interstitial fluorine just below the silicon-terminated (110) surface of Mo3Si, least strongly bound atom of the F adlayer (4.4 nm⁻², 3 per cell), lowest-energy site at a depth of 2.15 to 4.3 Å, other adatoms remaining on the surface | rev-vdW-DF2 | vertical position of F above the clean surface's outermost atoms: -4.47 Å | shortest F–Si distance: 1.84 Å | shortest F–Mo distance: 2.07 Å | minimum separation between this F and the remaining F adatoms: 7.23 Å | Bader effective charge of F: -0.93 e